First-principles data

formula & symmetry & functional & total magnetic moment per atom [μB/atom] \\
\hline
MnV(P2O7)2 & P1 & r2SCAN+U & 0.20 \\
V5Mo4Fe & P4/mmm & r2SCAN & 0.00 \\
Hf2TiFe & Imm2 & r2SCAN & 0.00 \\
Fe2AsTe3 & Pm & r2SCAN & 0.18 \\
LaFe2GeP & I4mm & r2SCAN & 0.00 \\
Ba2Be2UO6 & R-3m & r2SCAN+U & 0.18 \\
V2Pd3Pt & Pmm2 & r2SCAN & 0.00 \\
MnRhPdIn & I-4m2 & r2SCAN & 0.00 \\
RuRh2Pt3 & P21/m & r2SCAN & 0.00 \\
Mg3NbFe8 & R3m & r2SCAN & 1.45 \\
Ru5Sn7 & I4mm & r2SCAN & 0.03 \\
EuCoP2O7 & P-1 & r2SCAN+U & 0.36 \\
Rb2U3SnS8 & R3m & r2SCAN+rVV10 & 0.43 \\
WC-type CrC & P-6m2 & r2SCAN & 0.00 \\
La3NiAl2O9 & P321 & r2SCAN+U & 0.07 \\
CaScGe & P4/nmm & r2SCAN & 0.33 \\